Calculated properties

## TaTiV2N4 in Pmm2
GGA-PBEsol results
mean atomic volume: 9.3 Å³/atom

## ScPt2In in P4/mmm
r²SCAN results
mean atomic volume: 17.6 Å³/atom

## WPt2Cu in P4/mmm, (100) biaxial strain, ε = +0.75%
HSE06 results
mean atomic volume: 14.5 Å³/atom

## LiCdPTe4 in I-4, uniaxial strain ε = -0.8% along [110]
PET-OMat-S (machine-learned potential) results
mean atomic volume: 35.3 Å³/atom

## LiSb3O4F2 in Amm2
GGA-PBEsol results
mean atomic volume: 15.6 Å³/atom

## Mg3Sc2Ru in P4/mmm
LAK results
mean atomic volume: 21.2 Å³/atom

## Ca2AgGa in P4/mmm
GGA-PBEsol results
mean atomic volume: 23.8 Å³/atom

## InAl3Ga2N6 in Cm, (001) biaxial strain, ε = +3%
r²SCAN results
mean atomic volume: 12.0 Å³/atom